Computed values

When O-deficient site (V_O) with added F close to the a-HfO2/a-InGaZn4O7 interface (z = 2.7 Å into amorphous InGaZn4O7, with z = 0 at interface 1) is calculated with r2SCAN meta-GGA (remark: one site in one model; includes a wider rearrangement of the stack; a lower structure may be missing; not checked against measurements), the passivation reaction energy (negative if exothermic) exchanging atoms with F2 molecules (Fermi level at mid-gap of amorphous InGaZn4O7) is -3.06 eV and the passivation reaction energy (negative if exothermic) from HF, releasing 1/2 H2 (Fermi level at mid-gap of amorphous InGaZn4O7) is -0.25 eV. We ran HSE06 hybrid DFT on O-deficient site (V_O) with added F close to the a-HfO2/a-In3GaZn2O8 interface (z = 0.5 Å into amorphous In3GaZn2O8, with z = 0 at interface 1) (remark: one site in one model; a lower structure may be missing; not checked against measurements) and found that its passivation reaction energy (negative if exothermic) exchanging atoms with F2 molecules (Fermi level at mid-gap of amorphous In3GaZn2O8) is -4.14 eV and its passivation reaction energy (negative if exothermic) from HF, releasing 1/2 H2 (Fermi level at mid-gap of amorphous In3GaZn2O8) is -1.24 eV. We ran HISS on a Ge dangling bond (backed by three O) with added F near the interface of nitrided GeO2 on Ge(001) (z = 5.1 Å into amorphous GeO2, with z = 0 at interface 1) (remark: one site in one model; the site was built around H, so may be tight; a lower structure may be missing; not checked against measurements) and found that its passivation reaction energy (negative if exothermic) exchanging atoms with F2 molecules (Fermi level at mid-gap of Ge) is -4.81 eV and its passivation reaction energy (negative if exothermic) from HF, releasing 1/2 H2 (Fermi level at mid-gap of Ge) is -1.77 eV. When Si_3≡Si• + F near the Al2O3/Si(001) interface (0.6 Å deep in Si, interface 2, bottom Si(001)/Al2O3 interface) is calculated with HSE06 hybrid DFT (remark: one site in one model; the site was built around H, so may be tight; a lower structure may be missing; not checked against measurements), the passivation reaction energy (negative if exothermic) exchanging atoms with F2 molecules (Fermi level at mid-gap of Si) is -4.99 eV and the passivation reaction energy (negative if exothermic) from HF, releasing 1/2 H2 (Fermi level at mid-gap of Si) is -2.09 eV. When a carbon dangling bond (three silicon neighbors) with added fluorine near the interface between SiO2 and the polar faces of 4H-SiC (distance from interface 2 1.0 Å, within 4H-SiC, (000-1) C-face in contact with SiO2) is calculated with HSE06 hybrid DFT (remark: one site in one model; the site was built around H, so may be tight; a lower structure may be missing; not checked against measurements), the passivation reaction energy (negative if exothermic) exchanging atoms with F2 molecules (Fermi level at mid-gap of 4H-SiC) is -2.98 eV and the passivation reaction energy (negative if exothermic) from HF, releasing 1/2 H2 (Fermi level at mid-gap of 4H-SiC) is -0.08 eV. We ran HISS on V_O + 2 F near the a-HfO2/a-In2O3 interface (z = 0.6 Å into amorphous In2O3, with z = 0 at interface 1) (remark: one site in one model; a lower structure may be missing; not checked against measurements) and found that its passivation reaction energy (negative if exothermic) exchanging atoms with F2 molecules (Fermi level at mid-gap of amorphous In2O3) is -5.36 eV and its passivation reaction energy (negative if exothermic) from 2 HF, releasing H2 (Fermi level at mid-gap of amorphous In2O3) is 0.72 eV. We ran HISS on V_O + 2 F near the a-Al2O3/a-In3GaZn2O8 interface (z = 0.4 Å into amorphous Al2O3, with z = 0 at interface 1) (remark: one site in one model; a lower structure may be missing; not checked against measurements) and found that its passivation reaction energy (negative if exothermic) exchanging atoms with F2 molecules (Fermi level at mid-gap of amorphous In3GaZn2O8) is -4.29 eV and its passivation reaction energy (negative if exothermic) from 2 HF, releasing H2 (Fermi level at mid-gap of amorphous In3GaZn2O8) is 1.79 eV. When O-deficient site (V_O) with added F close to the a-SiO2/a-InGaZnO4 interface (z = 0.8 Å into amorphous InGaZnO4, with z = 0 at interface 1) is calculated with r2SCAN meta-GGA (remark: one site in one model; a lower structure may be missing; not checked against measurements), the passivation reaction energy (negative if exothermic) exchanging atoms with F2 molecules (Fermi level at mid-gap of amorphous InGaZnO4) is -4.21 eV and the passivation reaction energy (negative if exothermic) from HF, releasing 1/2 H2 (Fermi level at mid-gap of amorphous InGaZnO4) is -1.39 eV. We ran HSE06 hybrid DFT on a Si dangling bond (backed by three Si) with added F near the interface of SiO2 on Si(001) (0.8 Å into the Si from interface 2) (remark: one site in one model; the site was built around H, so may be tight; a lower structure may be missing; not checked against measurements) and found that its passivation reaction energy (negative if exothermic) exchanging atoms with F2 molecules (Fermi level at mid-gap of Si) is -4.77 eV and its passivation reaction energy (negative if exothermic) from HF, releasing 1/2 H2 (Fermi level at mid-gap of Si) is -1.86 eV. We ran HISS on an O vacancy with added F near the interface of amorphous Al2O3 on amorphous SiO2 (0.6 Å into the amorphous Al2O3 from interface 1) (remark: one site in one model; a lower structure may be missing; includes a wider rearrangement of the stack; an unsure charge correction; not checked against measurements) and found that its passivation reaction energy (negative if exothermic) exchanging atoms with F2 molecules (Fermi level at mid-gap of amorphous Al2O3) is -6.36 eV and its passivation reaction energy (negative if exothermic) from HF, releasing 1/2 H2 (Fermi level at mid-gap of amorphous Al2O3) is -3.32 eV. When the F-decorated Si dangling bond with one back bond each to Ge, O and Si near the interface of the HfO2/SiO2 stack with Si0.5Ge0.5(001) coherently strained to Si (0.4 Å deep in Si0.5Ge0.5 from interface 4, the bottom (001) face of Si0.5Ge0.5 in contact with SiO2) is calculated with r2SCAN meta-GGA (remark: one site in one model; the site was built around H, so may be tight; a lower structure may be missing; not checked against measurements), the passivation reaction energy (negative if exothermic) exchanging atoms with F2 molecules (Fermi level at mid-gap of Si0.5Ge0.5) is -5.50 eV and the passivation reaction energy (negative if exothermic) from HF, releasing 1/2 H2 (Fermi level at mid-gap of Si0.5Ge0.5) is -2.69 eV. We ran HISS on an O vacancy with added 2 F near the interface of amorphous HfO2 on amorphous InGaZnO4 (0.8 Å into the amorphous InGaZnO4 from interface 1) (remark: one site in one model; a nearby site is lower; a lower state of another sort isn't counted; includes a wider rearrangement of the stack; a lower structure may be missing; not checked against measurements) and found that its passivation reaction energy (negative if exothermic) exchanging atoms with F2 molecules (Fermi level at mid-gap of amorphous InGaZnO4) is -4.56 eV and its passivation reaction energy (negative if exothermic) from 2 HF, releasing H2 (Fermi level at mid-gap of amorphous InGaZnO4) is 1.52 eV. We ran HISS on an O vacancy with added 2 F near the interface of amorphous Al2O3 on amorphous InGaZnO4 (1.4 Å into the amorphous Al2O3 from interface 2) (remark: one site in one model; a nearby site is lower; a lower state of another sort isn't counted; a lower structure may be missing; not checked against measurements) and found that its passivation reaction energy (negative if exothermic) exchanging atoms with F2 molecules (Fermi level at mid-gap of amorphous InGaZnO4) is -5.61 eV and its passivation reaction energy (negative if exothermic) from 2 HF, releasing H2 (Fermi level at mid-gap of amorphous InGaZnO4) is 0.47 eV.